A Ga atom (bonded to 4 O; 2.85 Å from the defect) at an O vacancy (charge +2; the missing O was bonded to 3 Ga; nearest metals Ga at 2.3 Å, Ga at 2.6 Å, Ga at 2.8 Å, Ga at 2.8 Å and Zn at 2.9 Å) in amorphous In-Ga-Zn-O (In:Ga:Zn = 1:3:2) was studied in LAK on r2SCAN geometries (remark: such values missed their lab check; a learned potential made the glass), where its ⁷¹Ga C_Q equals -17.8 MHz.
Within PBE0-D3(BJ), the gas-phase reaction Nb(NEtMe)5 + H2O → Nb(NEtMe)4(OH) + HNEtMe is found to have an absolute wavenumber of the transition state's imaginary normal mode of 674 cm^-1, a length of the O-H bond being cleaved at the first-order saddle point of 1.120 Å, a length of the Nb-N bond being cleaved at the first-order saddle point of 2.258 Å, an interatomic distance between nitrogen and hydrogen in the transition state, for the bond that forms of 1.415 Å and an interatomic distance between niobium and oxygen in the transition state, for the bond that forms of 2.328 Å.
Within HSE, a manganese-on-germanium substitution in GeSi$_3$ in P$\bar{4}$m2 (an ordered alloy) is found to have a shortest Mn–Si bond length, q = +1 of 2.48 Å, a Mn off-site displacement, q = +1 of 0.04 Å, a shortest Mn–Si bond length, q = 0 of 2.44 Å, a Mn off-site displacement, q = 0 of 0.05 Å, a shortest Mn–Si bond length, q = -1 of 2.43 Å and a Mn off-site displacement, q = -1 of 0.03 Å.
CaCd$_2$ in Imma (r2SCAN structure, axes a < b < c) was studied in LAK + Boltzmann transport with a constant relaxation time (remark: the same calculation in r2SCAN missed its lab check on Hall coefficients for a constant mean free path; a component's sign depends on the scattering that is assumed), where its weak-field ordinary Hall coefficient at 295 K with the magnetic field along the a axis equals -0.118 ×10⁻¹⁰ m³/C, its ordinary R$_H$ at 295 K (H ∥ b, low-field limit, negative if electron-like) equals 2.44 ×10⁻¹⁰ m³/C, its 295 K low-field ordinary Hall coefficient (B along c, electrons negative, holes positive) equals 0.680 ×10⁻¹⁰ m³/C and its ordinary Hall coefficient R$_0$ in the weak-field limit at 295 K, averaged over directions (negative for electron-like carriers) equals 1.00 ×10⁻¹⁰ m³/C.
perovskite-type LaAlO$_3$ ((001) film at -3% biaxial strain, space group I4/mcm) was studied in r2SCAN+rVV10 (remark: not checked against measurements), where its oxygen character of the valence-band-edge states equals 0.96, its La contribution to the conduction band minimum equals 0.90 and its O contribution to the conduction band minimum equals 0.10.
Within HSE06-D3(BJ)//r2SCAN+rVV10, the reaction O-H* + MoCl5 → O-MoCl4* + HCl at a full inhibitor layer of trimethoxy(propyl)silane (bound by Si(nPr)(OMe)3 + H* → SiC5H13O2* + CH4O; 2.8 per nm²), less one molecule per cell, on amorphous SiO$_2$ with 4.1 OH per 100 Å² of surface (1.45 nm² cell) (remark: not checked against measurements; one patch of a glass that a learned potential made; the slab has a lower form) is found to have a transition-state level, with the zero of energy at the separated reactants of -0.16 eV, an activation barrier from the adsorbed state of 1.06 eV, an inhibitor-induced shift in transition-state energy (inhibited minus uninhibited surface, each at its best site) of 0.35 eV, a reaction energy from the separated reactants to the adsorbed products of -0.40 eV and a ΔE$_{rxn}$ (separated reactants → separated products) of -0.14 eV.
the gas-phase reaction ZnMe(SiH3) → ZnMe + SiH3 was studied in CCSD(T)//PBE0-D3(BJ), where its bond dissociation enthalpy at 298 K equals 296.2 kJ mol⁻¹.
Within rev-vdW-DF2, the reaction CHCO* + O* → CCO* + OH* on Cu(111) is found to have a transition-state C–H bond length for the bond being broken of 1.34 Å, a H-O separation at the saddle point for the nascent bond of 1.32 Å, a magnitude of the TS imaginary frequency with the slab atoms held fixed of 1308 cm^-1, a net charge on the adsorbate at the saddle point (Bader partitioning) of -1.29 e and a ΔE$_{ZPE}$‡ for the forward reaction of -0.12 eV.
MeCp adsorbed on Rh(211) was studied in rev-vdW-DF2 (remark: this method missed its lab check), where its formation energy relative to CH$_4$(g) and H$_2$(g) equals 3.87 eV.
Within RPBE-D3//r2SCAN+rVV10, BCl$_3$ on unpassivated In$_{0.5}$Ga$_{0.5}$As(110) (coverage 0.69 per nm², intact) (remark: the same calculation in r2SCAN+rVV10 missed its lab check; the alloy is an ordered stand-in) is found to have a ΔE$_{ads}$ (negative means binding) of -1.02 eV.
Within LAK on r2SCAN geometries, a Ga atom (bonded to 5 O; 3.49 Å from the defect) at an O vacancy (charge +2; the missing O was bonded to 2 In and 2 Ga; nearest metals In at 2.2 Å, Ga at 2.2 Å, Ga at 2.3 Å, In at 2.4 Å and In at 3.0 Å) in amorphous In-Ga-Zn-O (In:Ga:Zn = 3:2:1) (remark: such values missed their lab check; a learned potential made the glass; includes a lasting rearrangement of the glass) is found to have a ⁷¹Ga C_Q of 32.2 MHz.
F on O's site in cubic Sc2O3 in Ia-3 (charge -1, atom: F with 4 Sc at 2.14 to 2.60 Å and 4 O at 2.67 to 2.76 Å, part of the defect) was studied in HSE06 ΔSCF on r2SCAN geometries (remark: such values missed their lab check, which had only other elements), where its F 1s XPS chemical shift vs. F on the O site (q = +1) equals -0.90 eV.